Computed values

MnHfO$_{4}$ in P2/c, O-site N (next to 2 Hf and 1 Mn), 1/16 substitution
functional: PBEsol+DMFT
remark: not the ground state
largest lasting moment of a d shell in the paramagnet: 2.941 μB
largest instantaneous moment of a d shell: 3.136 μB

In7Te10 in R32, Ni substituting for In (site 1 of 3), 1 in 14
functional: PBEsol+DMFT
largest lasting moment of a d shell in the paramagnet: 0.687 μB
largest instantaneous moment of a d shell: 1.048 μB